First-principles data

gas-phase dissociation Ru(MeCp)H → RuH + MeCp; CCSD(T)//ωB97X-D3(BJ) (remark: not checked against measurements; some of this molecule's thresholds have a large triples correction); bond dissociation energy (BDE) at 0 K: 4.11 eV
single F atom adsorbed on clean ZrN(100); r2SCAN+rVV10 (remark: this method missed its lab check on barriers; the program warned about an electronic state); E_d (hopping, easiest direction): 0.564 eV
bare siloxane-reconstructed α-quartz SiO2(0001), etch step (*O)SiF3 + Cl2(g) → *OCl + SiClF3(g) (Cl2 breaking the last Si-O back bond; once the site has reacted with 3 HF), 1.44 nm² cell; r2SCAN+rVV10 (remark: one edge is a state of the slab's back); HOMO level of the slab before the etch step (E_vac = 0): -8.59 eV; E_LUMO − E_vac of the slab before reaction: -2.35 eV; vacuum-referenced energy of the slab's highest occupied state after reaction and desorption of any volatile product: -7.72 eV
third saddle point along the reaction path for W–O bond rupture by HBr in water-solvated WO2(OH)-OWO2OH (cluster model for WO3), 3 further explicit waters, etchant at 1 mol/L, its parts already together, a path on which the metal first binds the new group; at this point: W-O breaks; ωB97M-V/SMD//B3LYP-D4; q_IAO(central W): 1.95 e; partial charge on the leaving oxygen from intrinsic atomic orbital analysis: -0.81 e
hydroxylated monoclinic ZrO2(001), with 7.5 bridging OH per nm², after adsorbing 5.6 HF per nm², 1.07 nm² cell; r2SCAN+rVV10 (remark: a lower structure may exist; a rebuilt layer, which a real surface needn't reach; from a provisional projection); baseline mean ICOHP per surviving O–Zr back bond, prior to modification, surface O that goes on to bond 1 added H: -5.75 eV; mean ICOHP of remaining oxygen–zirconium back bonds after the modification at surface O attached to 1 added H: -3.69 eV
reaction Ni(dmap)2* → Ni(CH3N(CH3)CH2C(CH3)O)(dmap)* + H* on Al/Ni-terminated NiAl(110) precovered with 21.9 Ni per nm², 1.64 nm² cell, dmap: 1-dimethylamino-2-propoxide; harmonic transition-state theory on r2SCAN+rVV10//rev-vdW-DF2 (remark: the same calculation in rev-vdW-DF2 missed its lab check on clean surfaces' barriers; may include the slab's own magnetism; may be too fast, as any rise to the separated fragments isn't counted); log10(k_1/s⁻¹), forward step, T = 200 °C: 3.9; log10(k_1/s⁻¹), forward step, T = 300 °C: 5.6; log10(k_1/s⁻¹), forward step, T = 400 °C: 6.8; common logarithm of the reaction probability per molecule striking the surface from the gas at 300 °C: 0.0
MgO (Fm-3m), Cd on Mg's site, charge +1, spin 1/2, about D2h symmetry, nucleus: Mg with 6 O at 2.05 to 2.12 Å, 2.12 Å from the atom with the most spin, mean of 2 alike; DD-PBE0 on HSE06 geometries; ²⁵Mg nuclear quadrupole coupling constant: 1.99 MHz; atomic spin population (Voronoi partitioning): 0.005 electrons
lone Re adatom on the hydroxylated α-Al2O3(0001) surface at a bridging-OH density of 15.3 nm⁻², unreacted with the surface; r2SCAN+rVV10 (remark: this method missed its lab check); −E_ads, relative to the free atom (positive for stable adsorption): 0.78 eV
amorphous Ga-Zn-O with Ga:Zn = 5:1, O atom (bonded to 2 Ga and 1 Zn; 3.71 Å from the defect) at an O vacancy (charge 0; the missing O was bonded to 3 Ga; nearest metals Ga at 1.5 Å, Ga at 1.6 Å, Ga at 2.2 Å, Ga at 3.1 Å and Zn at 3.5 Å); HSE06 on r2SCAN geometries (remark: such values missed their lab check; a learned potential made the glass; the sign means little, as η is near 1); nuclear quadrupole coupling constant C_Q of ¹⁷O: 5.39 MHz
rutile TiO2 (P42/mnm), Ga on Ti's site next to a vacancy of O, charge 0, spin 1/2, about C1 symmetry, nucleus: O with 3 Ti at 1.86 to 2.01 Å, 2.01 Å from the atom with the most spin; PBEsol on HSE06 geometries (remark: the defect's images may have set the spin's place); ¹⁷O Fermi contact term: 4.23 MHz; ¹⁷O anisotropic HFCC A_aniso (A∥ = A_iso + 2A_aniso): -1.95 MHz; atomic spin population (Voronoi partitioning): 0.012 electrons
V_Ga near the SiO2/GaN(1-100) interface, 6.2 Å into the GaN from interface 2, at a site bonded to 4 N; HSE06 hybrid DFT (remark: one site in one model); net spin magnetic moment in charge state -3: 0.00 μB; shortest N-N distance across the vacancy in charge state -3: 3.43 Å
gas-phase reaction Cu(hfac)(NCMe) → Cu(hfac) + MeCN, NCMe: acetonitrile, hfac: hexafluoroacetylacetonato; a collision-limit estimate on PBE0-D3(BJ) (remark: not checked against measurements); log10(k∞,max/s⁻¹) at 200 °C: 1.6; log10(k∞,max/s⁻¹) at 300 °C: 4.3; log10(k∞,max/s⁻¹) at 400 °C: 6.2
diamond cubic silicon, copper at an interstitial site, neutral, 1 unpaired electron, 1e20 defects/cm³; PBEsol (partly with r2SCAN force constants) + T-matrix and Boltzmann transport (remark: the same calculation in r2SCAN missed its lab check; leaves out scattering by the defect's spin or reorientation; sensitive to a small gap between the defect's levels); lattice thermal conductivity (LTC) at T = 200 K: 91.8 W/m-K; lattice thermal conductivity (LTC) at T = 400 K: 50.7 W/m-K; lattice thermal conductivity (LTC) at T = 600 K: 35.5 W/m-K
tetragonal (P42/nmc) Hf0.5Zr0.5O2 with Eu on 18.8% of the cation sites and compensating vacancies on 4.69% of the O sites, stress-free, one quasi-random Hf13Zr13Eu6O61 cell; HSE06 on r2SCAN+rVV10 geometries (remark: the same calculation in r2SCAN+rVV10 missed its lab check; the polar phase is strongly distorted; a more distorted form of the stress-free polar phase is lower; the tetragonal cell is distorted, and is tetragonal only on average; nearer to cubic than to tetragonal); energy difference from the polar Pca2_1 phase, E − E(Pca2_1): -79.6 meV per formula unit
gaseous InEt(hmds), name: (bis(trimethylsilyl)amido)(ethyl)indium; G0W0@ωB97X-D3(BJ)//ωB97X-D3(BJ) (remark: not checked against measurements); BE of occupied level 1 (levels counted from the highest, degeneracies grouped): 7.0 eV; BE of occupied level 2 (levels counted from the highest, degeneracies grouped): 8.5 eV; BE of occupied level 3 (levels counted from the highest, degeneracies grouped): 8.8 eV; BE of occupied level 4 (levels counted from the highest, degeneracies grouped): 8.9 eV; BE of occupied level 5 (levels counted from the highest, degeneracies grouped): 9.5 eV; BE of occupied level 6 (levels counted from the highest, degeneracies grouped): 10.6 eV
amorphous In-Ga-O with In:Ga = 1:1, In atom (neighbours O at 2.08, 2.12, 2.16, 2.19 and 2.23 Å; nearest metal In at 3.23 Å; 3.54 Å from the defect) at an O vacancy (charge +2; the missing O was bonded to 3 In and 1 Ga; nearest metals In at 2.0 Å, In at 2.1 Å, Ga at 2.3 Å, In at 2.5 Å and Ga at 3.3 Å); HSE06 on r2SCAN geometries (remark: such values missed their lab check, which had only other elements; a learned potential made the glass); C_Q(¹¹⁵In): 131 MHz; asymmetry η_Q of the quadrupole coupling tensor: 0.71
parallel bilayer of H-WTe2 on ZrS2 in AbC CaC stacking, sites lettered from the bottom, anions in capitals, strained to a common lattice; HSE06-D3(BJ) on r2SCAN+rVV10 geometries (remark: not checked against measurements; rough, as the gap is nearly or fully closed); dipole potential step (upper vacuum relative to lower vacuum): 178.7 mV
monoclinic HfO2(-111), initially bare, with 0.8 HF per nm² added, recoil ejection of Hf from the surface, kick along the outward normal to the Hf atom, which has 6 Hf-O and 1 Hf-F bonds to the surface and lies 1.71 Å below the highest atom, 1.31 nm² cell at 0 K, one trajectory after a recoil of 25.3 eV, the departing fragment being the kicked atoms with any ligands that hung on them, less any that have broken away; r2SCAN molecular dynamics; peak retarding force on the leaving fragment: 9.10 eV/Å; fragment rise at F_max: 2.22 Å
bare Ta(110), surface Ta atom (bonded to H and 10 Ta, and to C of the adsorbate; 0.2 Å above the adsorbate-free surface's top heavy atom; one of 2 alike) beside reacted Ru(EtCp)2 (split into C14H17Ru (on Ta) and H (on Ta)), coverage 0.81 per nm²; r2SCAN on r2SCAN+rVV10 geometries (remark: other products may be lower); ground-state Bader charge of Ta: 0.20 e; net Bader charge of the core-ionized tantalum atom, core-hole charge included: -0.53 e
amorphous In-Ga oxide (In:Ga = 1:2), mean spectrum of 8 random O atoms, defect-free, quenched sample 5, 1 eV broadening, energy scale calibrated to ZnO's measured peak; LAK with a full core hole on r2SCAN geometries (remark: such values missed their lab check; a learned potential made the glass); photon energy at which the O K-edge absorption cross section first reaches 0.25 Mb: 532.03 eV; O K-edge XAS centroid (528–548 eV): 538.50 eV; energy of the sole O K-edge XANES peak: 533.7 eV
gaseous Ni(OH)(Me-amd), name: (N,N'-dimethylacetamidinato)(hydroxo)nickel; G0W0@ωB97X-D3(BJ)//ωB97X-D3(BJ) (remark: not checked against measurements); BE of occupied level 13 (levels counted from the highest, degeneracies grouped): 12.0 eV; BE of occupied level 14 (levels counted from the highest, degeneracies grouped): 12.0 eV; BE of occupied level 15 (levels counted from the highest, degeneracies grouped): 13.5 eV; BE of occupied level 16 (levels counted from the highest, degeneracies grouped): 13.7 eV; BE of occupied level 17 (levels counted from the highest, degeneracies grouped): 13.8 eV; BE of occupied level 18 (levels counted from the highest, degeneracies grouped): 14.2 eV
Si0.5Ge0.5(100), with OH on each dimer's Si and H on its Ge, on alternate sides of the row, surface O atom (bonded to Si, and to In of the adsorbate; level with the adsorbate-free surface's top heavy atom) beside the adsorbed product of the step O-H* + InMe3 → O-InMe2* + CH4, coverage 0.82 per nm²; HSE06 ΔSCF on r2SCAN+rVV10 geometries (remark: its lab check passed, but had no case like this; one random arrangement of the alloy; the product may have lower forms); E_B(O 1s) (adsorbate-free surface E_vac = 0, calibrated to one experimental line): 534.22 eV
the aqueous cleavage of the Si-O bond of SiF3-OSiH3 (a cluster model of SiO2) by H3PO4, 2 further explicit waters, etchant at 1 mol/L, associative path; ωB97M-V/C-PCM//B3LYP-D4 (remark: this method missed its lab check); Gibbs energy change ΔG for forming the prereaction complex from the separated reactants at 25 °C: 29.2 kJ mol⁻¹; G_rel of the 1st intermediate (adduct, T = 25 °C, referenced to separated reactants): 14.4 kJ mol⁻¹; Gibbs energy at 25 °C of the second transition state, where the silicon–oxygen bond forms, referenced to infinitely separated reactants: 41.5 kJ mol⁻¹; Gibbs free energy change from the separated reactants to the second intermediate, an adduct, at 25 °C: 23.2 kJ mol⁻¹; ΔG(separated reactants → adduct IM3) at 25 °C: 26.2 kJ mol⁻¹; TS4 Gibbs energy ΔG referenced to the separate reactants at 25 °C (transfer of hydrogen): 44.0 kJ mol⁻¹
ZnInGaO4 (indium gallium zinc oxide) (R3m), O vacancy, ordered model, (3 Ga + 1 Zn)-coordinated O site, neutral; r2SCAN + T-matrix (remark: not checked against measurements; the real, disordered material conducts heat much less well; a lower structure may have been missed; this charge state may not be the stable one); lowest resonance frequency in phonon scattering from the phase shifts, including broad resonances: 3.6 THz